First-principles data

When the indium aluminum nitride InAl<sub>4</sub>N<sub>5</sub> [Imm2] is calculated with PBEsol (remark: doubtful), the hole eff. mass (directional harmonic avg.) is 1.084 mₑ. We ran r2SCAN on SnGeSi<sub>6</sub> [I-4] ((100) in-plane biaxial strain of +1.2%) and found that its hole eff. mass (directional harmonic avg.) is 0.178 mₑ, its strain energy is 3.048 meV per atom and its average of the two in-plane principal stresses (tension taken as positive) is 1.848 GPa. When C2N2Se3 [Pnma] (at 3 GPa) is calculated with HSE06+D3(BJ) (remark: doubtful), the hole eff. mass (directional harmonic avg.) is 1.058 mₑ. When the indium scandium nitride InSc<sub>4</sub>N<sub>5</sub> [I4/m] ((001) in-plane biaxial strain of +1.5%, no out-of-plane cell relaxation) is calculated with r2SCAN, the hole eff. mass (directional harmonic avg.) is 0.448 mₑ, the strain energy is 7.175 meV per atom and the average of the two in-plane principal stresses (tension taken as positive) is 6.714 GPa. We ran PBEsol on LaBaO2Br [I4mm] (remark: doubtful) and found that its hole eff. mass (directional harmonic avg.) is 3.586 mₑ. When BaSrScFeO6 [F-43m] is calculated with TASK (remark: not the ground state; doubtful), the hole eff. mass (directional harmonic avg.) is 1.294 mₑ. We ran r2SCAN on the barium strontium thallium oxide BaSrTl<sub>4</sub>O<sub>4</sub> [P2/m] and found that its hole eff. mass (directional harmonic avg.) is 0.607 mₑ. We ran r2SCAN on Li2ZnBr2I2 [P1] and found that its hole eff. mass (directional harmonic avg.) is 1.204 mₑ. When Au<sub>2</sub>RbPSe<sub>4</sub> [I222] is calculated with rev-vdW-DF2, the hole eff. mass (directional harmonic avg.) is 0.720 mₑ. When C<sub>18</sub>H<sub>4</sub>I<sub>4</sub>N<sub>4</sub>S<sub>4</sub> [P-1] (under an applied pressure of 4 GPa) is calculated with rVV10, the hole eff. mass (directional harmonic avg.) is 1.612 mₑ. When the silver copper yttrium telluride Ag<sub>3</sub>CuY<sub>4</sub>Te<sub>8</sub> [P-4] (constrained to the Ag<sub>3</sub>CuIn<sub>4</sub>Te<sub>8</sub> lattice) is calculated with PBEsol, the hole eff. mass (directional harmonic avg.) is 1.457 mₑ. We ran rev-vdW-DF2 on Sr<sub>10</sub>N<sub>4</sub>SeS<sub>3</sub> [P1] ((010) in-plane biaxial strain of -2%) and found that its hole eff. mass (directional harmonic avg.) is 1.726 mₑ. When carbon dioxide phase III (under an applied pressure of 2 GPa) is calculated with r2SCAN+D3(BJ), the hole eff. mass (directional harmonic avg.) is 2.326 mₑ. When TiSiC<sub>2</sub> [P6<sub>3</sub>mc] is calculated with LDA (remark: doubtful), the hole eff. mass (directional harmonic avg.) is 1.540 mₑ. We ran PBEsol on the potassium iron fluoride KFeF<sub>6</sub> [R-3] (constrained to the KOsF<sub>6</sub> lattice) and found that its hole eff. mass (directional harmonic avg.) is 4.000 mₑ, its largest single-site spin moment (m<sub>max</sub>) is 2.356 μB and its median photon energy of the optical transitions is 4.952 eV. When Li2PbGeS3Se [Cm] is calculated with WC (remark: doubtful), the hole eff. mass (directional harmonic avg.) is 0.498 mₑ. When the cesium rubidium sodium arsenide CsRbNaAs [P6<sub>3</sub>mc] is calculated with r2SCAN (remark: doubtful: two programs disagree under PBEsol), the hole eff. mass (directional harmonic avg.) is 1.137 mₑ. We ran r2SCAN on MgZrTe2 [P63/mmc] and found that its hole eff. mass (directional harmonic avg.) is 0.684 mₑ, its Hill shear modulus is 37.62 GPa, its E<sub>VRH</sub> is 95.45 GPa, its elastic modulus C<sub>11</sub> is 105.2 GPa and its elastic modulus C<sub>12</sub> is 40.03 GPa. When the calcium gallium oxide CaGa<sub>4</sub>O<sub>7</sub> [C2/c] (uniaxial ε_[010] = +1.5%, ε<sub>⊥</sub> = 0) is calculated with EV93 (remark: doubtful), the hole eff. mass (directional harmonic avg.) is 1.971 mₑ. We ran r2SCAN on the potassium lithium gallium fluoride K<sub>2</sub>LiGaF<sub>6</sub> [Fm-3m] (under an applied pressure of 2.5 GPa) (remark: doubtful) and found that its hole eff. mass (directional harmonic avg.) is 2.539 mₑ. We ran optB88-vdW on IrAsTe [Pca2<sub>1</sub>] and found that its hole eff. mass (directional harmonic avg.) is 0.356 mₑ. When BaSbS<sub>2</sub>F [P2<sub>1</sub>/c] is calculated with r2SCAN+D3(BJ)-ATM, the hole eff. mass (directional harmonic avg.) is 2.473 mₑ. When Cs2UO2Br4 [C2/m] is calculated with r2SCAN (remark: doubtful), the hole eff. mass (directional harmonic avg.) is 2.356 mₑ. When SiSn [I-4] (+0.8% biaxial strain in the (001) plane) is calculated with BEEF-vdW, the hole eff. mass (directional harmonic avg.) is 0.064 mₑ, the strain energy is 1.055 meV per atom and the average of the two in-plane principal stresses (tension taken as positive) is 0.759 GPa. We ran PBEsol on cesium hexafluoroosmate(V) [R-3m] (uniaxially strained by -0.5% along [1-100]) (remark: doubtful) and found that its hole eff. mass (directional harmonic avg.) is 8.881 mₑ. When BaHfAsPO8 [Cm] (+2.4% biaxial strain in the (100) plane) is calculated with PBEsol (remark: doubtful), the hole eff. mass (directional harmonic avg.) is 3.045 mₑ. We ran PBEsol on Sr2CoZnO2S2 [P3m1] (on the lattice of Sr2CoZnO2Se2) (remark: doubtful: the gap is so narrow that the bands may be inverted) and found that its hole eff. mass (directional harmonic avg.) is 1.606 mₑ. When Ga<sub>2</sub>In<sub>4</sub>P<sub>3</sub>As<sub>3</sub> [P-4m2] is calculated with r2SCAN, the hole eff. mass (directional harmonic avg.) is 0.122 mₑ, the Hill shear modulus is 36.65 GPa, the E<sub>VRH</sub> is 93.13 GPa, the elastic modulus C<sub>11</sub> is 123.8 GPa and the elastic modulus C<sub>12</sub> is 26.84 GPa. When C<sub>6</sub>Al<sub>2</sub>Cl<sub>10</sub>N<sub>2</sub>S<sub>4</sub> [P-1] (under an applied pressure of 4.5 GPa) is calculated with r2SCAN+D3(BJ) (remark: doubtful), the hole eff. mass (directional harmonic avg.) is 4.353 mₑ. When SiSe2 [P-3m1] (+2.25% biaxial strain in the (0001) plane, other dimensions held) is calculated with LDA (VWN), the hole eff. mass (directional harmonic avg.) is 0.409 mₑ. When the barium zirconium nitride BaZrN<sub>2</sub> [I-42d] is calculated with LDA, the hole eff. mass (directional harmonic avg.) is 0.891 mₑ. We ran r2SCAN+D3(BJ) on C<sub>14</sub>H<sub>14</sub>Cl<sub>2</sub>N<sub>2</sub>OZn [P-1] (under an applied pressure of 2 GPa) (remark: doubtful) and found that its hole eff. mass (directional harmonic avg.) is 1.781 mₑ.